Task: estimate the HISS result for TiCoAl (I4mm) (-1.5% uniaxial strain along [001]).
Answer: calculated band gap 0.00 eV